formula, system, theory, remark, result
bilayer of SnSSe (Se-Sn-S from the bottom) on GaSe in AbbA AbC stacking, "stacking listed bottom to top, anions in uppercase, layers strained to a common in-plane lattice constant", DFT-LDA, not checked against measurements, energy relative to AbbA BcA stacking 65.74 meV per unit cell; interlayer spacing between the facing atomic planes 3.743 Å; electrostatic potential step (vacuum above minus below) -364.0 mV
parallel two-layer stack with GaSe (AbbA sites) below and CdCl2 (CaB sites) above, "stacking listed bottom to top, anions in uppercase, layers strained to a common in-plane lattice constant", rev-vdW-DF2, not checked against measurements; sensitive to the choice of valence shells, energy relative to AbbA BcA stacking -1.05 meV per unit cell; interlayer spacing between the facing atomic planes 3.105 Å